Simulation summary

r2SCAN on HSE06 geometries run on 4H-SiC [P6₃mc], point defect Mn_Si, 4H polytype, charge 0, spin 3/2, on the hexagonal site of Si, about C3v symmetry, nucleus: C with 3 Si at 1.87 to 1.89 Å and 1 Mn at 1.97 Å, 1.97 Å from the atom with the most spin, mean of 3 alike (remark: may be spin-contaminated) finished: net spin on the atom (in its Voronoi cell) = -0.096 electrons
DD-PBE0 on HSE06 geometries run on zinc-blende SiGe, point defect Cᵢ, an ordered alloy, charge +1, spin 1/2, about C2v symmetry, nucleus: Si with 4 Ge at 2.39 to 2.40 Å, 9.17 Å from the atom with the most spin, mean of 4 alike (remark: sensitive to the k-mesh) finished: net spin on the atom (in its Voronoi cell) = 0.004 electrons
DD-PBE0 on HSE06 geometries run on β-Si₃N₄ [P6₃/m], point defect Si_N, charge 0, spin 1/2, on the N site with 3 Si at a mean 1.73 Å, about C3h symmetry, nucleus: Si with 3 N at 1.72 to 1.73 Å and 1 Si at 2.12 Å, 2.12 Å from the atom with the most spin, mean of 3 alike (remark: this charge is never the stable one) finished: net spin on the atom (in its Voronoi cell) = 0.027 electrons
PBEsol on HSE06 geometries run on Si, Sn_Si-Nᵢ associate, charge 0, spin 1/2, about Cs symmetry, nucleus: Si with 4 Si at 2.33 to 2.36 Å, 3.75 Å from the atom with the most spin, mean of 2 alike (remark: sensitive to the k-mesh) finished: net spin on the atom (in its Voronoi cell) = 0.026 electrons
PBEsol on HSE06 geometries run on GaP, V_Ga-V_P associate, charge -1, spin 1/2, about Cs symmetry, nucleus: Ga with 4 P at 2.36 to 2.38 Å, 3.71 Å from the atom with the most spin, mean of 2 alike (remark: this charge is never the stable one) finished: net spin on the atom (in its Voronoi cell) = 0.008 electrons
HSE06 hybrid DFT run on sinoite (Si₂N₂O), C_N-V_N associate, charge +3, spin 1/2, about C1 symmetry, nucleus: Si with 1 O at 1.61 Å, 2 N at 1.71 to 1.72 Å and 1 C at 1.81 Å, 1.81 Å from the atom with the most spin finished: net spin on the atom (in its Voronoi cell) = 0.009 electrons, net s spin on the atom (in its PAW sphere) = -0.003 electrons, net p spin on the atom (in its PAW sphere) = -0.006 electrons, net d spin on the atom (in its PAW sphere) = 0.005 electrons
PBEsol on HSE06 geometries run on m-HfO₂, point defect Mg_Hf, charge -1, spin 1/2, about C1 symmetry, nucleus: Hf with 7 O at 2.04 to 2.23 Å, 2.23 Å from the atom with the most spin (remark: this charge is never the stable one) finished: net spin on the atom (in its Voronoi cell) = -0.010 electrons
r2SCAN on HSE06 geometries run on α-quartz SiO2 [P3221], C on Si's site next to interstitial O, charge +1, spin 1/2, about C1 symmetry, nucleus: Si with 4 O at 1.61 to 1.62 Å, 3.75 Å from the atom with the most spin finished: net spin on the atom (in its Voronoi cell) = 0.000 electrons
r2SCAN on HSE06 geometries run on GaAs, point defect V_Ga, charge 0, spin 3/2, about C3v symmetry, nucleus: Ga with 4 As at 2.45 to 2.46 Å, 6.19 Å from the atom with the most spin, mean of 3 alike finished: net spin on the atom (in its Voronoi cell) = 0.011 electrons
r2SCAN on HSE06 geometries run on zircon-type HfSiO₄, point defect V_O, charge -1, spin 1/2, about Cs symmetry, nucleus: Hf with 7 O at 2.14 to 2.76 Å, with the most spin (remark: this charge is never the stable one) finished: net spin on the atom (in its Voronoi cell) = 0.373 electrons
PBEsol on HSE06 geometries run on monoclinic ZrHfO₄ [Pc], V_O-V_O associate, polar orthorhombic phase, Hf and Zr in alternate (001) planes, charge -1, spin 1/2, on the O site with 2 Hf and 2 Zr at a mean 2.19 Å and the O site with 2 Hf and 2 Zr at a mean 2.19 Å, about C1 symmetry, nucleus: Hf with 6 O at 2.04 to 2.23 Å, 3.86 Å from the atom with the most spin (remark: this charge is never the stable one) finished: net spin on the atom (in its Voronoi cell) = 0.077 electrons
r2SCAN on HSE06 geometries run on rutile SnO₂, Al_Sn-V_O associate, charge +2, spin 1/2, about Cs symmetry, nucleus: Sn with 6 O at 2.02 to 2.26 Å, 2.26 Å from the atom with the most spin finished: net spin on the atom (in its Voronoi cell) = -0.006 electrons